* CuSrPF (P4/nmm), at the lattice parameters of SrCuAsF: PBEsol softest optical mode frequency at q = 0 (negative if unstable) 73.95 1/cm
* CaBaGe2O6 (Fm-3m): r2SCAN softest optical mode frequency at q = 0 (negative if unstable) -136.9 1/cm
* Zn5S2Se2Te (I-4m2): PBEsol softest optical mode frequency at q = 0 (negative if unstable) 47.01 1/cm
* Al4Co2Mn (R-3m): MACE-MPA-0 (machine-learned potential) (remark: not the ground state) softest optical mode frequency at q = 0 (negative if unstable) 128.7 1/cm
* Lu2Ni2Te (P-6m2): PET-OMat-S (machine-learned potential) softest optical mode frequency at q = 0 (negative if unstable) 69.11 1/cm
* Ba2As (I4/mmm), +3% biaxial strain parallel to (100): PBEsol softest optical mode frequency at q = 0 (negative if unstable) -31.73 1/cm
* ScCdAsS (R3m): HSE06 softest optical mode frequency at q = 0 (negative if unstable) 43.29 1/cm
* Sc3Sn (P63/mmc): CHGNet 0.3.0 (machine-learned potential) softest optical mode frequency at q = 0 (negative if unstable) 60.88 1/cm